Computed values

crystal & system & method & remark & result \\
\hline
SiClI on Si-terminated TaSi$_2$(10$\bar{1}$2) & - & rev-vdW-DF2 & some starts fell apart, so it may be short-lived & Bader charge on the adsorbate (net) -0.31 e; Δφ on adsorption at 1.53 nm² per adsorbate -0.09 eV; highest harmonic vibrational frequency of the adsorbate 527 cm^-1 \\
atomic hydrogen on the bare Ni(111) surface & surface concentration 1.20E14 cm-2 & r²SCAN+rVV10 & - & Bader charge on the adsorbate (net, positive for electron loss) -0.29 e; work function shift upon adsorption 0.03 eV; absolute net spin population of the adsorbate from Hirshfeld analysis 0.01 μ_B \\